DFT results

Crystal & Space group & Case & Functional & Calculated band gap [eV] \\
\hline
In5P3Sb2 & Imm2 & +4.5% biaxial strain in the (001) plane & DFT (PBEsol) & 0.00 \\